According to DFT-HSE06, the Ti_i defect in 4H-SiC (P63mc) (4H, Q = +2, 2 unpaired e⁻) (remark: from a small supercell, whose images affect the defect strongly) has an on-site IFC of Ti (softest axis) of 26.1 eV/Å², an intermediate principal value of the onsite force-constant tensor Φii of the titanium atom of 30.6 eV/Å² and an on-site force constant of Ti along the stiffest direction of 30.6 eV/Å².